crystal; symmetry; case; theory; result; expt.
Sc4Ru2CuIn; R-3m; 99Ru Mössbauer spectrum; r2SCAN; "isomer shift (IS) at the Ru site relative to Ru metal 0.05 mm/s; Ru Mössbauer quadrupole coupling constant e²qQ -0.01 mm/s; electric field gradient V_zz at Ru -0.084 ×10²¹ V/m²; asymmetry parameter η of the Ru EFG tensor 0.00"; -
monoclinic KMgCl3·6H2O; C2/c; -; r2SCAN shifted to the HSE06 gap; "a-axis refractive index at 589 nm 1.49; refractive index along the c axis at 589 nm 1.50; refractive index at 589 nm for light polarized along b 1.52"; KMgCl3(H2O)6 (carnallite, Pnna): refractive index 1.48 (at 589 nm, single value), refractive index 1.474 (single crystal, at 589 nm, single listed index)
orthorhombic CeNiRu2B2; Cmmm; -; r2SCAN; "Ru 4d PDOS per atom integrated over occupied states 7.2; occupied Ru 4d band center relative to the Fermi level -2.84 eV; B 2p PDOS per atom integrated over occupied states 2.4; occupied B 2p band center relative to the Fermi level -3.87 eV"; -
monoclinic NiCr3(PO4)4; Pm; -; r2SCAN+U; electron band mass 6.90 m_0; -
monoclinic HgAt2O6; P2_1; -; r2SCAN; "average Bader charge of Hg 1.19 e; average Bader charge of At 2.77 e; average Bader charge of O -1.12 e"; -
orthorhombic Sc3HfZr2; Pmmn; -; r2SCAN; "Zr quadrupolar coupling magnitude 15.9 MHz; highest pure quadrupole resonance frequency of zirconium 4.44 MHz"; -
Y4CoZn3; P4/mmm; -; r2SCAN; "d ln μ/d ln V of the magnetic moment μ 0.92; B 66.9 GPa"; -
rhombohedral Sc3HfCu4; R-3m; -; r2SCAN; "electric field gradient V_zz at Hf -0.81 ×10²¹ V/m²; asymmetry parameter η of the Hf EFG tensor 0.00; Hf quadrupolar coupling magnitude 65.7 MHz; highest pure quadrupole resonance frequency of hafnium 14.1 MHz"; -